Simulation summary

Ca and Sn co-doped wurtzite AlN (16.7% and 16.7% of cation sites, respectively), relaxed lattice parameters and positions (zero stress), one Al₃₂Ca₈Sn₈N₄₈ SQS, no configurational averaging
functional: r2SCAN meta-GGA
static permittivity perpendicular to c (at fixed strain): 9.51
static permittivity along c (at fixed strain): 11.24

B4 Al₀.₇₅Sc₀.₂₅N with 2.08% As occupancy of the anion site, relaxed lattice parameters and positions (zero stress), one Al₃₆Sc₁₂N₄₇As SQS, no configurational averaging
functional: r2SCAN meta-GGA
static permittivity perpendicular to c (at fixed strain): 9.34
static permittivity along c (at fixed strain): 12.47